Simulation summary

Formula	Symmetry	Case	Functional	Remark	E<sub>form</sub> [eV/atom]
SnPbSeTe	R3m	-	PW91	doubtful: it includes the strain energy of another functional's geometry	-0.42
K<sub>4</sub>SnTe<sub>4</sub>	P-43m	-	SevenNet-0 (machine-learned potential)	-	-0.85
ordered Ga<sub>0.5</sub>Al<sub>0.5</sub>As	P3m1	P3m1 order with 17% unlike pairs	r2SCAN+D3(BJ)	-	-0.51
PbSnSSe	P4/mmm	-	MACE-MPA-0 (machine-learned potential)	-	-0.48
KBiO3	R-3c	-	SevenNet-l3i5 (machine-learned potential)	-	-1.09
RbLaBi	I4/mmm	-	LAK	doubtful: it includes the strain energy of another functional's geometry	-0.64
MnFe2CoNi8	Pmm2	-	WC	doubtful: it includes the strain energy of another functional's geometry	-0.07
Pb<sub>3</sub>Sn	C2/m	-	DFT-PBE	doubtful: it includes the strain energy of another functional's geometry	0.03